Computed values

The reaction Mo(NtBu)2(NMe2)2 → Mo(NtBu)2(NMe2)* + NMe2* (Mo(NtBu)2(NMe2)2 = bis(tert-butylimido)bis(dimethylamido)molybdenum) at a full inhibitor layer of pyridine (bound by pyridine → C5H4N* + ½ H2; 4.5 per nm²), less one molecule per cell, on clean TiN(100) (1.78 nm² cell) was studied in optB88-vdW//r²SCAN+rVV10 (remark: not checked against measurements; from a constrained structure, not a true saddle), where its transition-state energy (relative to the separated reactants) equals 0.36 eV, its activation barrier (from the adsorbed state) equals 1.33 eV and its shift of the transition-state energy by the inhibitor (inhibited less uninhibited surface, each at its best site) equals 2.98 eV.
Within PBEsol ΔSCF on r²SCAN+rVV10 geometries, a Hf atom (in a molecule with no bond to the surface; bonded to 4 N) of intact adsorbed Hf(NEt2)4 on α-cristobalite SiO2(101) with 4.9 single silanols per nm² (coverage 0.61 per nm²) (remark: not checked against measurements; at best metastable, as a reacted form is lower; less sure for a transition metal in a compound) is found to have a core-level Hf 4f7/2 binding-energy shift (relative to Hf bonded to 4 N in gaseous Hf(NEt2)4) of 0.57 eV.
an isolated neutral Re–Pt atom pair (lowest electronic state found, relative to the separate atoms) was studied in scalar-relativistic ωB97M-V (remark: not checked against measurements), where its interaction energy (1 Å apart) equals 304.7 eV.
Within CCSD(T)//ωB97X-D3(BJ), gaseous Ga(allyl) (name: (allyl)gallium) (remark: not checked against measurements; more diffuse functions might bind the anion more; the ion is at best metastable) is found to have an adiabatic electron affinity (the anion is rearranged) of 0.01 eV and an anion vertical detachment energy (the anion is rearranged) of 0.12 eV.
Within r²SCAN+rVV10, a single Sc atom on free-standing graphene with a V4 pore formed by removing a C atom together with its three nearest neighbours, 6 rim atoms each capped by one H (where it lands) is found to have a Bader charge of Sc of 1.37 e, a Hirshfeld moment of Sc of 0.83 μB, a net spin moment of 1 μB and a shortest Sc-C distance of 2.28 Å.
A C atom (in C2H5Zn; bonded to 3 H and C) of the adsorbed product of the step ZnEt2 → ZnEt* + Et* on (2×2)-O_hcp/Ru(0001) at θ_O = 0.25 (coverage 0.99 per nm²) was studied in r²SCAN on r²SCAN+rVV10 geometries (remark: the product may have lower forms), where its Bader charge of C (ground state) equals 0.05 e.
The removal of one surface atom as SiCl2(g) on Si(100)-(2×1) passivated with one H per dimer atom, in which 5.1 H/nm² have been swapped for Cl (1.18 nm² cell) was studied in r²SCAN+rVV10 (remark: not checked against measurements; an upper bound), where its removal energy (at the easiest site found, with any ligands taken from the surface) equals 5.64 eV.
Within ωB97M(2)//PBE0-D3(BJ), the gas-phase reaction Ni(CO)3(NCMe) → Ni(CO)2(NCMe) + CO (NCMe: acetonitrile) (remark: this method missed its lab check) is found to have a bond dissociation enthalpy at 298 K of 138.5 kJ/mol.
Cu_ad on free-standing ML 2H-WS$_{2}$ was studied in rev-vdW-DF2 (remark: not checked against measurements), where its formation energy when neutral (from fcc Cu) equals 2.47 eV.
A surface Zr atom (bonded to 6 O, and to Cl of the adsorbate; 0.9 Å below the adsorbate-free surface's top heavy atom) beside the adsorbed product of the step MoO2Cl2 → MoO2Cl* + Cl* on clean ($\bar{1}$11)-oriented monoclinic ZrO$_{2}$ surface (coverage 0.75 per nm²) was studied in HSE06 ΔSCF on r²SCAN+rVV10 geometries (remark: its lab check passed, but had no case like this; the product may have lower forms; less sure for a transition metal in a compound), where its core-level Zr 3d5/2 binding-energy shift (relative to the substrate's own line) equals 0.44 eV.
Within DD-RSH-CAM, the point defect $\mathrm{W_{i}}$ in quartz-type germanium oxide (remark: the guest may have taken a host atom's site; this charge state isn't settled) is found to have a distance from the W atom to its nearest neighbour, O (charge +6) of 1.72 Å and a distance from the W atom to its nearest neighbour, O (charge +3) of 1.78 Å.
one H2S molecule on free-standing monolayer h-BN with a triangular nine-atom hole (six B and three N) whose 9 rim atoms each carry one H was studied in RPBE-D3(0) on r²SCAN+rVV10 geometries (remark: r2SCAN+rVV10 missed its lab check on the few such cases measured), where its adsorption energy (in its physisorption well, negative if bound) equals -0.360 eV.
The ($\mathrm{H_{i}}$ + $\mathrm{Mg_{Zn}}$) complex in indium gallium zinc oxide (P2/m, #10) (Ga and Zn ordered in rows, charge +1) was studied in DFT-r2SCAN (remark: such values missed their lab check), where its initial-state O 1s binding-energy shift from the perfect crystal (one atom 3.0 Å from the defect's centre) equals 0.25 eV, its initial-state O 1s binding-energy shift from the perfect crystal (one atom 3.6 Å from the defect's centre, the lower in value of 2 sorts there) equals 0.66 eV, its initial-state O 1s binding-energy shift from the perfect crystal (one atom 3.6 Å from the defect's centre, the higher in value of 2 sorts there) equals 0.72 eV and its initial-state O 1s binding-energy shift from the perfect crystal (one atom 5.1 Å from the defect's centre) equals 0.55 eV.
Within rev-vdW-DF2, the reaction Al(CH3)(Cp)* → Al(CH3)* + (Cp)* on Al-terminated Al3Ti(110) is found to have a Al-C distance in the transition state (breaking bond) of 2.54 Å, a magnitude of the transition state's imaginary frequency (rigid slab) of 29 cm-1, a net Bader charge on the adsorbate in the transition state of -0.61 e and a zero-point correction to the forward barrier of -0.03 eV.
an isolated neutral N–P atom pair (lowest electronic state found, positive if the P end is positive) was studied in scalar-relativistic r²SCAN, where its dipole moment (0.35 Å apart) equals -3.47 D, its dipole moment (0.4 Å apart) equals -3.54 D, its dipole moment (0.45 Å apart) equals -3.51 D, its dipole moment (0.5 Å apart) equals -3.43 D, its dipole moment (0.6 Å apart) equals -3.23 D and its dipole moment (0.7 Å apart) equals -2.94 D.
Within r²SCAN+rVV10, O-deficient orthorhombic Pca2_1 HfO$_{2}$ with uncompensated vacancies on 1.56% of the O sites ((001) film at 0% biaxial strain, Hf32O63 cell, single domain, axis 1 the long one and 3 along the polarization as counted from fluorite) (remark: not checked against measurements) is found to have an elastic constant C11 of 409 GPa, an elastic constant C22 of 412 GPa, an elastic constant C33 of 392 GPa, an elastic constant C23 of 132 GPa, an elastic constant C13 of 120 GPa and an elastic constant C12 of 159 GPa.